Computed values

Formula, Symmetry, Method, Direct absorption edge (α = 1 μm⁻¹) [eV], Calculated energy difference ΔE (absorption onset minus band gap) [eV], Direct absorption edge (α = 10 μm⁻¹) [eV], Absorption coefficient at 589 nm from direct transitions [per μm], Limiting efficiency of a 0.5-micrometre-thick solar cell based on the direct absorption spectrum [%]
Cl₈CrK₂Tl, "P2/m, monoclinic", r2SCAN+U+rVV10 shifted to the HSE06 gap, 3.00, 0.44, 3.89, 0.00, 4.0
NiSO₃·6H₂O, "R3, rhombohedral", r2SCAN+U+rVV10 shifted to the HSE06 gap, 5.75, 0.07, 7.20, 0.00, 0.0